First-principles data

Calculations on orthorhombic ordered BeHg0.5Zn0.5Te2 (space group #25) with r2SCAN+rVV10 yield a volume of 26.6 Å³/atom. With PET-OMat-S (machine-learned potential), we obtain for tetragonal ordered Ga0.6Al0.4N (space group #119) a volume of 11.3 Å³/atom. Calculations on trigonal In5AlAs6 (space group #156) with PET-MAD-S 1.6 (machine-learned potential) yield a volume of 27.5 Å³/atom. With AM05+SOC, we obtain for cubic IrIn2 (space group #225) a volume of 21.0 Å³/atom. Calculations on cubic Sc2ZnGa (space group #225) with LAK yield a volume of 19.2 Å³/atom. With HSE12, we obtain for orthorhombic Y2Mn2IrRuGe4 (space group #21) a volume of 17.7 Å³/atom. Calculations on orthorhombic ScWB2 (space group #38) with DFT (r2SCAN) yield a volume of 11.3 Å³/atom. Calculations on rhombohedral VMo2CrO6 (space group #146) (at p = 6 GPa) with DFT (r2SCAN) yield a volume of 9.6 Å³/atom. With GFN1-xTB (tight binding), we obtain for rhombohedral ordered Sn0.2Si0.8 (space group #166) a volume of 23.7 Å³/atom. With revTPSS, we obtain for cubic CaZnAl4 (space group #216) a volume of 19.2 Å³/atom. Calculations on orthorhombic Hf2CrIn (space group #65) with MACE-MPA-0 (machine-learned potential) yield a volume of 19.2 Å³/atom. With r2SCAN+rVV10+SOC, we obtain for tetragonal K2CaCdSb2 (space group #115) ([100] axis strained uniaxially by +2.4%) a volume of 34.5 Å³/atom. With AM05, we obtain for Sc4AsSb3 (space group Cmmm) a volume of 23.3 Å³/atom. Calculations on rhombohedral MnPtO3 (space group #148) with CHGNet 0.3.0 (machine-learned potential) yield a volume of 11.9 Å³/atom. With DFT (PBEsol), we obtain for SrMgPt2Sn (space group I-4m2) a volume of 21.8 Å³/atom. Calculations on trigonal InAl2N3 (space group #156) ([0001] axis strained uniaxially by -1%) with PET-OMat-S (machine-learned potential) yield a volume of 12.3 Å³/atom. Calculations on V6CrMo3 (space group Amm2) with PET-OMat-S (machine-learned potential) yield a volume of 13.9 Å³/atom. Calculations on tetragonal Ta4W3 (space group #139) with EAM (force field) yield a volume of 16.9 Å³/atom. With rev-vdW-DF2, we obtain for trigonal Sn2PtSSe5 (space group #156) (at p = 4 GPa) a volume of 22.2 Å³/atom. Calculations on monoclinic Au2AsPO8 (space group #5) with r2SCAN+D3(BJ) yield a volume of 14.2 Å³/atom. With DFT (r2SCAN), we obtain for orthorhombic TaV5Pd4 (space group #65) a volume of 14.4 Å³/atom. With DFT (PBEsol), we obtain for orthorhombic Ga3PAs2 (space group #44) a volume of 21.8 Å³/atom. With DFT (LDA), we obtain for cubic TaHfWMo (space group #216) a volume of 16.5 Å³/atom. Calculations on monoclinic InGa5Se5S (space group #8) (at p = 3 GPa) with HSE06+D3(BJ) yield a volume of 22.3 Å³/atom.